[r2SCAN meta-GGA] an In dangling bond (backed by two P and one O) near the interface of HfO2 on In-terminated InP(001), 1.0 Å into the InP from interface 2, the lower cation-terminated (001) face of InP against HfO2, Fermi level at the VBM of InP, against H2 molecules (remark: one site in one model; the carrier is trapped on other atoms nearby; not checked against measurements): formation energy in charge state -1, referenced to the H-passivated site = 1.67 eV